crystal & space group & case & theory & remark & result \\
\hline
Rb2Sn3Te5 & C2/m, No. 12 & - & HISS & - & mean electron mass 0.26 electron masses \\
CuGa2PS2 & I-4m2, No. 119 & +4.5% uniaxial strain along [001] & r²SCAN & - & hole mass (harmonic mean over directions) 0.404 m_e; energy relative to the unstrained cell 9.532 meV/atom; uniaxial stress, positive in tension 3.648 GPa \\
BaNiGe2 & Cmcm, No. 63 & on the lattice of CaNiGe2 & BLYP & - & density of states within about 0.2 eV of the Fermi level 0.595 states/eV per atom \\
RhCu3Pd2 & P4/mmm & - & GGA-PBEsol & - & calculated band gap 0.00 eV \\
SrMgSi4 & P6/mmm & - & vdW-DF-cx & - & calculated band gap 0.00 eV \\
Pt3Ni4Ge4 & P3m1, No. 156 & - & AM05 & doubtful: it includes the strain energy of another functional's geometry & energy of formation -0.25 eV per atom \\
C6H2Ga2Cl2O4 & P-1, No. 2 & +1.6% uniaxial strain along [100] & HSE06+D3 & - & calculated band gap 2.17 eV \\
Sc2Ge2Te7 & C2/m & - & r²SCAN & - & energy of formation -0.46 eV per atom \\
Hf2Co6B & Fm-3m & -0.75% biaxial strain in the (001) plane & MACE-MPA-0 (machine-learned potential) & - & volume 11.9 Å³ per atom \\
NbMoAs4 & P2/m, No. 10 & - & HSE & - & volume 17.2 Å³ per atom \\
TaW2C2 & R-3m & - & MACE-MPA-0 (machine-learned potential) & without LO-TO splitting & top optical phonon 553 cm⁻¹ \\
Ba2ZrO2Se2 & I4/mmm, No. 139 & - & HSE & - & calculated smallest direct gap 2.588 eV; shear modulus (Hill average) 41.62 GPa; Young's modulus (Hill average) 103.4 GPa; elastic constant C11 157.7 GPa; elastic constant C12 87.24 GPa; elastic constant C13 21.17 GPa \\
CoCu & Pm-3m, No. 221 & at 10 GPa & LDA & - & net moment 0.71 μB per atom \\
Pb3Zn3Se4Te2 & P3m1, No. 156 & - & AM05 & - & energy of formation -0.35 eV per atom \\
CsUO3Br & P21/m, No. 11 & +3% uniaxial strain along [010] & r²SCAN & - & calculated band gap 2.06 eV \\
BaMgSeSO8 & R3 & - & HSE & - & calculated smallest direct gap 6.527 eV \\
Co4In3Sn2Sb & P3m1 & - & r²SCAN & - & energy of formation 0.15 eV per atom \\
C10H12N2 & P21/c, No. 14 & - & rVV10 & - & mean electron mass 1.45 electron masses \\
ZrGeO4 & I-4m2, No. 119 & - & SevenNet-l3i5+D3(BJ) (machine-learned potential) & - & energy of formation -2.40 eV per atom \\
Pd5Cu4 & I4/mmm, No. 139 & - & r²SCAN & - & energy of formation -0.09 eV per atom \\
Ga4Al3InAs6Sb2 & Cm, No. 8 & +2.4% uniaxial strain along [100] & r²SCAN & - & volume 25.3 Å³ per atom \\
Hg2MgO3 & Cmc21, No. 36 & - & rMS-RPBEl & - & calculated band gap 0.00 eV \\
Sc3Pd2In4 & P-6, No. 174 & - & r²SCAN & - & energy of formation -0.74 eV per atom \\
ZnSc2GeN4 & I-42m, No. 121 & - & GGA-PBEsol & - & mean electron mass 0.31 electron masses \\